reaction Mo(C6H6)(CO)3* → Mo(cyclo[CCHCHCHCHCH])(CO)3* + H* on Mo(110) precovered with 11.4 O per nm², 1.75 nm² of surface per periodic cell / harmonic transition-state theory on r2SCAN+rVV10//rev-vdW-DF2 (remark: the same calculation in rev-vdW-DF2 missed its lab check on clean surfaces' barriers; the layer has a lower arrangement that the search missed; the layer rearranges into a higher form than its reference, and a lower one may exist; any barrier to entering the layer is left out) / log10 of the reaction probability per collision from the gas (300 °C, if the layer doesn't block it) -2.5
loss of one H atom from adsorbed H2O2 to the Rh(111) surface, leaving OOH* and H*, at a PF3 precoverage of 3.0 per nm², 1.01 nm² of surface per periodic cell / harmonic transition-state theory on r2SCAN+rVV10//rev-vdW-DF2 (remark: the same calculation in rev-vdW-DF2 missed its lab check on clean surfaces' barriers; any barrier to entering the layer is left out; only an estimate, as no saddle converged; the slab's lower magnetic state isn't used; further bonds break past the saddle) / log10 of the reaction probability per collision from the gas (300 °C, if the layer doesn't block it) 0.0
the reaction H2* → 2 H* on Ru(10-15) precovered with 1.8 dmpd per nm², 1.69 nm² cell, dmpd: 2,4-dimethylpentadienyl / harmonic transition-state theory on rev-vdW-DF2 (remark: this method missed its lab check on clean surfaces' barriers; any barrier to entering the layer is left out) / log10 of the reaction probability per collision from the gas (300 °C, if the layer doesn't block it) 0.0